Computed values

When the carbon-fluorine pair (CSi–FC) in 4H-SiC (4H polytype, charge +2, spin 1/2, on the hexagonal site of Si and the quasi-cubic site of C, about Cs symmetry, nucleus: C with 4 Si at 1.88 to 1.89 Å, 4.42 Å from the atom with the most spin, mean of 2 alike) is calculated with PBEsol on HSE06 geometries, the isotropic ¹³C hyperfine coupling a is 25.1 MHz, the axial ¹³C hyperfine coupling b (A∥ = a + 2b) is 1.35 MHz and the net spin on the atom (in its Voronoi cell) is 0.017 electrons. We ran DD-PBE0 on HSE06 geometries on the aluminum-nitrogen pair (AlC–NC) in cubic diamond (C) (charge -1, spin 1/2, about Cs symmetry, nucleus: C with 4 C at 1.53 to 1.55 Å, 2.36 Å from the atom with the most spin) and found that its isotropic ¹³C hyperfine coupling a is 20.1 MHz, its axial ¹³C hyperfine coupling b (A∥ = a + 2b) is 1.51 MHz and its net spin on the atom (in its Voronoi cell) is 0.016 electrons.